First-principles data

r²SCAN predicts that Sr4Hf3IrO12 (space group P-1) has a number of 5d electrons per hafnium atom in filled states of 1.8, an occupied Hf 5d band centre relative to EF of -4.53 eV, a number of 5d electrons per iridium atom in filled states of 6.7, an occupied Ir 5d band centre relative to EF of -3.61 eV, a number of 2p electrons per oxygen atom in filled states of 5.1 and an occupied O 2p band centre relative to EF of -3.64 eV. r2SCAN+rVV10 predicts that TlAsP2Se6 (space group P2_1) has a number of 6s electrons per thallium atom in filled states of 1.9, an occupied Tl 6s band center relative to the valence band maximum of -4.05 eV, a number of 6p electrons per thallium atom in filled states of 1.0, a number of 4s electrons per arsenic atom in filled states of 1.9, an occupied As 4s band center relative to the valence band maximum of -10.49 eV and a number of 4p electrons per arsenic atom in filled states of 2.8. r²SCAN predicts that VFeBeGa (space group F-43m) has a number of 4p electrons per gallium atom in filled states of 2.4 and an occupied Ga 4p band centre relative to EF of -4.33 eV. r²SCAN gives Zr4Co3In16 (space group P4/mmm) a number of 4d electrons per zirconium atom in filled states of 3.2, an occupied Zr 4d band centre relative to EF of -2.29 eV, a number of 3d electrons per cobalt atom in filled states of 8.1, an occupied Co 3d band centre relative to EF of -1.56 eV, a number of 5s electrons per indium atom in filled states of 1.0 and an occupied In 5s band centre relative to EF of -6.32 eV. r²SCAN predicts that ordered Cs1.5Rb0.5CdSn (space group Pm) has a number of 5s electrons per tin atom in filled states of 1.7, an occupied Sn 5s band center relative to the valence band maximum of -6.23 eV, a number of 5p electrons per tin atom in filled states of 3.9 and an occupied Sn 5p band center relative to the valence band maximum of -0.94 eV. r2SCAN+rVV10 gives Cs2Tl2CaCl6 (space group C2/m) a number of 5p electrons per cesium atom in filled states of 6.0, an occupied Cs 5p band center relative to the valence band maximum of -6.71 eV, a number of 6s electrons per thallium atom in filled states of 1.9, an occupied Tl 6s band center relative to the valence band maximum of -3.06 eV, a number of 6p electrons per thallium atom in filled states of 0.8 and a number of 3p electrons per chlorine atom in filled states of 5.7. r2SCAN+rVV10 predicts that K2CeSbSe4 (space group P2/m) has a number of 3p electrons per potassium atom in filled states of 6.0, an occupied K 3p band center relative to the valence band maximum of -14.57 eV, a number of 5d electrons per cerium atom in filled states of 1.8, a number of 4f electrons per cerium atom in filled states of 1.2, an occupied Ce 4f band center relative to the valence band maximum of -0.22 eV and a number of 5s electrons per antimony atom in filled states of 1.9. r²SCAN predicts that SrYPt2 (space group P4/mmm) has a number of 4d electrons per yttrium atom in filled states of 2.1, an occupied Y 4d band centre relative to EF of -3.20 eV, a number of 5d electrons per platinum atom in filled states of 9.2 and an occupied Pt 5d band centre relative to EF of -3.08 eV. r²SCAN predicts that FrPdIO6 (space group P312) has a number of 4d electrons per palladium atom in filled states of 7.9, an occupied Pd 4d band center relative to the valence band maximum of -3.41 eV, a number of 5p electrons per iodine atom in filled states of 1.5, an occupied I 5p band center relative to the valence band maximum of -6.22 eV, a number of 2p electrons per oxygen atom in filled states of 4.9 and an occupied O 2p band center relative to the valence band maximum of -2.71 eV. r2SCAN+rVV10 gives C10H6Cl4CuI2N2 (space group C2/m) a number of 1s electrons per hydrogen atom in filled states of 0.7, an occupied H 1s band center relative to the valence band maximum of -6.25 eV, a number of 5p electrons per iodine atom in filled states of 4.9, an occupied I 5p band center relative to the valence band maximum of -1.49 eV, a number of 3p electrons per chlorine atom in filled states of 5.3 and an occupied Cl 3p band center relative to the valence band maximum of -2.36 eV. r²SCAN predicts that Cs2RbPaO4 (space group P2/m) has a number of 5p electrons per cesium atom in filled states of 5.9, an occupied Cs 5p band center relative to the valence band maximum of -8.53 eV, a number of 4p electrons per rubidium atom in filled states of 5.9, an occupied Rb 4p band center relative to the valence band maximum of -9.96 eV, a number of 6d electrons per protactinium atom in filled states of 1.7 and an occupied Pa 6d band center relative to the valence band maximum of -2.45 eV. r2SCAN+rVV10 gives Rb2Sn2Te3 (space group C2/c) a number of 4p electrons per rubidium atom in filled states of 6.0, an occupied Rb 4p band center relative to the valence band maximum of -11.84 eV, a number of 5s electrons per tin atom in filled states of 1.8, an occupied Sn 5s band center relative to the valence band maximum of -6.23 eV, a number of 5p electrons per tin atom in filled states of 2.1 and a number of 5s electrons per tellurium atom in filled states of 1.8.